{"formula": "bare GaN(10-10)", "case": "C atom (bonded to 3 H and N; one of 2 alike) of intact adsorbed SiMe3(NMe2), coverage 1.01 per nm²", "xc": "r²SCAN on r²SCAN+rVV10 geometries", "remark": "at best metastable, as a reacted form is lower", "Bader charge of C (ground state) [e]": 0.25, "Bader charge of C (with the core hole, counting its charge) [e]": -0.82, "adsorbate's gain of Bader electrons with the core hole (which overstates the charge transfer)": 0.16, "range of the initial-state C 1s shifts over the like atoms (highest less lowest) [eV]": 0.10}
{"formula": "Si0.5Ge0.5(100)-(2×1) slab whose dimer atoms each carry one Cl", "case": "Ga atom (in C4H10Ga; bonded to 2 C, and to 2 Cl of the surface) of reacted GaEt3 (split into C4H10ClGa (with Cl from the slab, on Cl) and C2H5 (on Ge)), adsorbate coverage of 0.82 per nm²", "xc": "r²SCAN ΔSCF on r²SCAN+rVV10 geometries", "remark": "not checked against measurements; one random arrangement of the alloy; other products may be lower", "core-level Ga 2p3/2 binding-energy shift (relative to Ga bonded to 3 C in gaseous GaEt3) [eV]": 0.05, "initial-state part of the Ga 2p3/2 shift (relative to Ga bonded to 3 C in gaseous GaEt3) [eV]": 1.50, "final-state (screening) part of the Ga 2p3/2 shift (relative to Ga bonded to 3 C in gaseous GaEt3) [eV]": -1.45}
{"formula": "bimolecular gas-phase exchange SiF4 + SiH2Cl2 → SiHF3 + SiHCl2F", "xc": "transition-state theory with Eckart tunneling on ωB97M-V//ωB97X-D3(BJ)", "remark": "not checked against measurements", "log10 of the reaction probability per collision (100 °C, high-pressure limit)": -28.4, "log10 of the reaction probability per collision (200 °C, high-pressure limit)": -23.4, "log10 of the reaction probability per collision (300 °C, high-pressure limit)": -20.1, "log10 of the reaction probability per collision (400 °C, high-pressure limit)": -17.8}
{"formula": "initially bare Si(100), with buckled dimers (p(2×2)), after adding 13.5 F per nm²", "case": "one impact of a neutral 75 eV Ar atom, incident along the normal, aimed at a point 0.1 Å from the middle of the widest gap between the top atoms, on a line that passes 1.44 Å from F 0.5 Å below the top and 0.89 Å from Si 3.5 Å below the top, slab at 0 K", "xc": "DFT (r2SCAN)", "remark": "not checked against measurements; the slab is thin for this impact; one trajectory, not a mean", "lasting energy change (of the relaxed slab holding the Ar and whatever left it, at rest, over the untouched slab and the free projectile) [eV]": 10.76}
{"formula": "breakdown of CHCHCCHC already adsorbed on Al-terminated NiAl(100) into CHCHCCH* and adsorbed C", "xc": "harmonic transition-state theory on rev-vdW-DF2", "remark": "this method missed its lab check on barriers", "log10 of the forward rate constant in s⁻¹ (200 °C)": 0.5, "log10 of the forward rate constant in s⁻¹ (300 °C)": 2.6, "log10 of the forward rate constant in s⁻¹ (400 °C)": 4.1, "log10 of the backward rate constant in s⁻¹ (300 °C, per site at unit coverages)": -1.8}
{"formula": "amorphous Ga-Zn mixed oxide with a molar Ga-to-Zn ratio of 1:2", "case": "Ga atom (bonded to 4 O; 3.52 Å from the defect) at an O vacancy with one H 4.0 Å away (charge -1; as H on metal; the missing O was bonded to 1 Ga and 2 Zn; the metals nearest to the vacant site are Zn at 1.4 Å, Zn at 1.7 Å, Ga at 2.1 Å, Ga at 3.1 Å and Zn at 3.2 Å)", "xc": "DFT (r2SCAN)", "remark": "not checked against measurements; a learned potential made the glass; metals trap two of the electrons, and in HSE06 such forms are almost never as stable as charge +1; without the cell's charged background, about 0.2 eV higher per unit of positive charge; with the core hole its sign may differ", "initial-state Ga 1s binding-energy shift (relative to its element's mean in the defect-free film) [eV]": 0.20, "initial-state Ga 1s binding-energy shift (relative to the same atom without the defect) [eV]": 0.03}
{"formula": "initially bare α-quartz SiO2(0001), closed by siloxane bridges, after adsorbing 2.8 HCl per nm²", "case": "1.44 nm² cell", "xc": "RPBE//r²SCAN+rVV10", "remark": "a rebuilt layer, which a real surface needn't reach", "shift of the vacuum level from the unmodified surface (against the potential deep in the slab) [eV]": -0.18}
{"formula": "Au atom inserted into amorphous Ta39Al14N47", "case": "relaxed from the largest voids, site-averaged", "xc": "PBEsol on r²SCAN geometries", "remark": "the same calculation in r2SCAN missed its lab check; a learned potential made the glass; single hops understate the barrier to diffusion", "barrier of the easiest single hop [eV]": 1.47, "solution energy at the easiest hop's saddle (against bulk Au) [eV]": 3.12}
{"formula": "Nb_Ti-doped cubic SrTiO3 (Pm-3m) at 6.25% Ti-site occupancy (1.0×10^21 cm^-3)", "case": "periodic dopants in the neutral charge state, lattice vectors of the r2SCAN-relaxed undoped host, spin-orbit effects omitted", "xc": "HSE06 on r²SCAN geometries", "remark": "not checked against measurements; forms that distort the whole host were lower", "shift of the valence band edge on doping (aligned at the host's cores) [eV]": -0.072, "spectral weight kept by the valence band edge [%]": 100, "share of the valence band edge on Nb [%]": 0.0, "shift of the conduction band edge on doping (aligned at the host's cores) [eV]": -0.021, "spectral weight kept by the conduction band edge [%]": 97, "share of the conduction band edge on Nb [%]": 7.1}
{"formula": "gaseous PbBr3", "case": "name: lead tribromide", "xc": "G0W0@ωB97X-D3(BJ)//ωB97X-D3(BJ)", "remark": "not checked against measurements", "binding energy of occupied level 7 (counted from the highest, with levels of like energy grouped) [eV]": 12.6, "binding energy of occupied level 8 (counted from the highest, with levels of like energy grouped) [eV]": 16.8, "binding energy of occupied level 9 (counted from the highest, with levels of like energy grouped) [eV]": 17.3, "binding energy of occupied level 10 (counted from the highest, with levels of like energy grouped) [eV]": 23.8, "binding energy of occupied level 11 (counted from the highest, with levels of like energy grouped) [eV]": 24.3}
{"formula": "planar-constrained hexagonal h-AlN with 33.3% of the cations replaced by Y", "case": "on a wurtzite-phase (0001) template at -2% epitaxial strain, single quasirandom Al32Y16N48 supercell", "xc": "DFT (PBEsol)", "remark": "not checked against measurements", "energy relative to the wurtzite film [meV per formula unit]": 409.5}
{"formula": "amorphous In-Ga-Zn oxide (In:Ga:Zn = 4:1:1)", "case": "O atom (bonded to 4 In; to 3 In without the defect; 3.82 Å from the defect) at interstitial H (charge +1; as a hydroxyl; nearest metals Ga at 2.3 Å, Ga at 2.6 Å, In at 2.7 Å, Zn at 3.2 Å and In at 3.2 Å)", "xc": "HSE06 on r²SCAN geometries", "remark": "such values missed their lab check; a learned potential made the glass", "quadrupole coupling C_Q of ¹⁷O [MHz]": 2.98}
{"formula": "amorphous SiOₓ with x = 1.75 (modelled as Si40O70)", "case": "reaction Si-Si + HCl → Si-Cl + H-Si of one molecule with one Si-Si bond, at one 2.3 Å bond picked for a low product, with the attacked Si bonded to 3 O and 1 Si, and the leaving Si to 3 O and 1 Si at angles of 110°, 110° and 111° to the bond", "xc": "r²SCAN+rVV10", "remark": "the glass is a bond-switching model", "zero-point correction to the energy of the molecule beside the bond before it reacts (relative to the free gas and the empty glass) [eV]": 0.04, "zero-point correction to the reaction energy (from the free gas and the empty glass) [eV]": 0.13}
{"formula": "o-HfO2", "sg": "No. 29", "case": "Y–C defect pair (Y_Hf–C_O), charge 0, spin 1/2, on the O site with 4 Hf at a mean 2.18 Å, about C1 symmetry, nucleus: O with 1 C at 1.44 Å and 4 Hf at 2.16 to 2.74 Å, 1.44 Å from the atom with the most spin", "xc": "r²SCAN on HSE06 geometries", "remark": "the electron may be partly the host's own; in a test radical the isotropic part was over 25% off the all-electron value", "isotropic ¹⁷O hyperfine coupling a [MHz]": -21.8, "axial ¹⁷O hyperfine coupling b (A∥ = a + 2b) [MHz]": -16.9}
{"formula": "reaction intermediate for aqueous-phase cleavage of W-O in WO2(OH)-OWO2OH by HF together with H3O⁺, as a cluster model of WO3", "case": "3 further explicit waters, etchant at 1 mol/L, its parts already together, a path on which the metal first binds the new group; at this point: with the bond whole and a new group other than water on the metal", "xc": "B3LYP-D4/C-PCM", "W-O distance (bond to the leaving group) [Å]": 1.929, "W-F distance (new bond) [Å]": 1.923, "angle between the new bond and the bond to the leaving group [degrees]": 152}
{"formula": "amorphous InGaZnO_x (In/Ga/Zn molar ratio 1/4/1)", "case": "Ga atom (bonded to 5 O; 3.83 Å from the defect) at an O vacancy (charge +2; the missing O was bonded to 1 In, 2 Ga and 1 Zn; nearest metals Ga at 1.9 Å, Zn at 2.2 Å, In at 2.3 Å, Ga at 2.4 Å and Ga at 3.5 Å)", "xc": "DFT (r2SCAN)", "remark": "not checked against measurements; a learned potential made the glass; includes a lasting rearrangement of the glass; without the cell's charged background, about 0.2 eV higher per unit of positive charge; with the core hole its sign may differ", "initial-state Ga 1s binding-energy shift (relative to its element's mean in the defect-free film) [eV]": 0.23, "initial-state Ga 1s binding-energy shift (relative to the same atom without the defect) [eV]": 0.31}
{"formula": "the gas-phase protolysis RuH2(PF3)4 + HCl → RuHCl(PF3)4 + H2", "xc": "ωB97M-V//ωB97X-D3(BJ) (ωB97X-V for some structures)", "remark": "this method missed its lab check on activation energies", "activation enthalpy at 298 K (from separated reactants, singlet path) [kJ/mol]": 173.5}
{"formula": "Lu-doped, O-deficient tetragonal Hf0.5Zr0.5O2 (P42/nmc) with Lu on 6.25% of cation sites and compensating vacancies on 1.56% of O sites", "case": "polar-phase (001) in-plane lattice, ε∥ = +2%, this phase in its lowest-energy epitaxial orientation, single quasirandom Hf15Zr15Lu2O63 supercell", "xc": "HSE06 on r²SCAN+rVV10 geometries", "remark": "the same calculation in r2SCAN+rVV10 missed its lab check; the tetragonal cell is distorted, and is tetragonal only on average", "energy relative to the polar Pca21 film [meV per formula unit]": -40.5}
{"formula": "amorphous InGaZnO_x (In/Ga/Zn molar ratio 2/1/1)", "case": "In atom (bonded to 5 O; 2.99 Å from the defect) at interstitial H (charge -1; as a hydroxyl; nearest metals Zn at 2.6 Å, In at 2.7 Å, In at 3.0 Å, In at 3.1 Å and In at 3.1 Å)", "xc": "HSE06 on r²SCAN geometries", "remark": "such values missed their lab check, which had only other elements; a learned potential made the glass; metals trap two of the electrons, and in HSE06 such forms are almost never as stable as charge +1; includes a lasting rearrangement of the glass", "quadrupole coupling C_Q of ¹¹⁵In [MHz]": 146}
{"formula": "Cu", "sg": "No. 225", "case": "Mn-Mn pair (Mn on Cu's site), supercell, N_sites = 108", "xc": "RPBE on rescaled r²SCAN geometries", "remark": "not checked against measurements; only an order of magnitude, with no vibrational entropy", "log10 of the equilibrium pairing constant (the pairs' concentration over the product of the lone atoms', all per host atom, in dilute solution at 100 °C)": 1.8, "log10 of the equilibrium pairing constant (the pairs' concentration over the product of the lone atoms', all per host atom, in dilute solution at 400 °C)": 1.6}
{"formula": "decomposition of surface-bound O3 to surface-bound O2 and O on Ru(0001) with 2.9 coadsorbed PF3 per nm²", "case": "surface cell area 1.02 nm²", "xc": "harmonic transition-state theory on r²SCAN+rVV10//rev-vdW-DF2", "remark": "the same calculation in rev-vdW-DF2 missed its lab check on clean surfaces' barriers; an adsorbed state may be short-lived; only a state on top of the layer, and a chemisorbed one may have been missed; it may split as it lands; no saddle was found on the path", "log10 of the forward rate constant in s⁻¹ (200 °C)": 12.7, "log10 of the forward rate constant in s⁻¹ (300 °C)": 12.9, "log10 of the forward rate constant in s⁻¹ (400 °C)": 13.0}
{"formula": "amorphous In-Ga-Zn oxide (In:Ga:Zn = 2:3:1)", "case": "Ga atom (with a share of the trapped electrons; neighbours O at 1.85, 1.90 and 1.93 Å; nearest metal Ga at 2.44 Å; 1.69 Å from the defect) at an O vacancy (charge 0; the missing O was bonded to 1 In and 2 Ga; nearest metals Ga at 1.7 Å, Ga at 1.8 Å, In at 2.6 Å, In at 3.2 Å and Zn at 3.5 Å)", "xc": "DFT (r2SCAN)", "remark": "a learned potential made the glass", "gain of s electrons in the atom's sphere (relative to the same atom without the defect)": 0.09}
{"formula": "SiH2I2 adsorbate on Si-terminated NiSi2(111) bearing 8.7 Cl atoms nm⁻²", "case": "surface cell area 1.15 nm²", "xc": "rev-vdW-DF2", "remark": "this method missed its lab check on clean surfaces; the surface itself rearranges", "adsorption energy (negative if bound) [eV]": -0.36, "change in adsorption energy from the clean surface (positive if weaker) [eV]": 0.18}
{"formula": "hexagonal La2O3", "sg": "P-3m1", "case": "C on O's site, charge 0, spin 1, on the O site with 6 La at a mean 2.73 Å, about C2h symmetry, nucleus: La with 7 O at 2.36 to 2.74 Å, 5.14 Å from the atom with the most spin, mean of 4 alike", "xc": "PBEsol on HSE06 geometries", "net spin on the atom (in its Voronoi cell) [electrons]": 0.001}